PET-OMat-S+D3(BJ) (machine-learned potential) predicts that a neutral Nb-on-Te antisite in NbTeBr3 (P2/c) (40-atom cell, from the pure elements) has a formation energy of 0.6 eV.
HSEsol gives cubic K3Bi (Fm-3m) a calculated widest gap near the Fermi level of 0.664 eV and a calculated gap between filled and empty levels of 0.664 eV.
HSE03 predicts that Pd5Ag (P4/mmm) has a density of states within about 0.4 eV of the Fermi level of 1.073 states/eV per atom.
r²SCAN50+SOC predicts that a N substitutional on P (site 3 of 4) in In7P4As2Sb (Cm) (1 in every 12 substituted) has a calculated widest gap near the Fermi level of 1.394 eV and a calculated gap between filled and empty levels of 1.394 eV.
HSE06 gives a Hg substitutional on Zn in Mg3Pt3Zn2 (P63/mcm) (1 in every 8 substituted) a substitution energy of 0.9 eV.
HSEsol predicts that the (001) surface of BeP2 (P21/c) (t_film = 10.3 Å) has an electron affinity of 4.8 eV.
SevenNet-l3i5 (machine-learned potential) predicts that La4InGa3O12 (P-1) has a bulk modulus of 150 GPa.
r²SCAN+rVV10 gives a sheet of H2CoO2 (P-3m1) (1 layer) a work function of 1.8 eV.